Computed values

r²SCAN+rVV10 with HSE06 band edges gives rhombohedral sodium yttrium sulfide (10-14) on a hexagonal tungsten diselenide (0001) substrate a ΔE_v (NaYS2 relative to WSe2) of -0.657 eV and a ΔE_c (NaYS2 relative to WSe2) of 1.11 eV.
r²SCAN+rVV10 with HSE06 band edges predicts that P-4m2 Ga2AsP(100) [zincblende (110)] on Pmc21 AlGaN2(100) [wurtzite (11-20)] has a ΔE_v (Ga2AsP relative to AlGaN2) of 1.89 eV and a ΔE_c (Ga2AsP relative to AlGaN2) of -0.738 eV.